RuOs3Te4Se4 (space group C2/m) was studied in PBEsol+DMFT, where its largest long-lived d-shell local moment in the paramagnetic state equals 0.056 μB and its max. d-shell μ_inst equals 1.353 μB. Within r2SCAN, Zn substituting for Sn in NbNiSn (space group P63/mmc) (1 in 12) is found to have a DOS within ~0.4 eV of EF of 0.743 states/eV per atom. Within r2SCAN+SOC, the (010) surface of CaGa4 (space group C2/m, No. 12) (12.1 Å thick) is found to have a work function Φ of 4.00 eV. A substitutional vanadium impurity at the Ti site in TiTa2Nb5 (space group I4/mmm, No. 139) (1-in-4 replacement) was studied in PET-OMat-S (machine-learned potential), where its energy of substitution equals 0.11 eV.